Computed values

With r2SCAN, we obtain for Si substituting for Al at the coincidence interface of RuAl(110) with O-terminated α-quartz SiO2(0001) (one solute atom per 1.26 nm², matched at 10:6 surface cells, rotated by 0°, SiO2 strained by 1.1% and -1%) (remark: not checked against measurements; an idealized interface, with no sites tried inside the SiO2; the partner has distorted; may not be fully relaxed; the host has moments that may be an artifact; the interface was relaxed in a higher electronic state) an impurity segregation energy at the most favourable site with respect to a substitutional lattice site in bulk RuAl (negative = exothermic) of 0.00 eV.